Task: estimate the r²SCAN on r²SCAN+rVV10 geometries result for a surface Zr atom (bonded to 6 O and H, and to C of the adsorbate; 1.3 Å below the adsorbate-free surface's top heavy atom) beside intact adsorbed InMe3 on hydroxylated monoclinic ZrO2(-111), with 4.5 bridging OH per nm² (coverage 0.75 per nm²) (remark: a bond of the surface opens).
Answer: Bader charge of Zr (ground state) 2.65 e and Bader charge of Zr (with the core hole, counting its charge) 2.66 e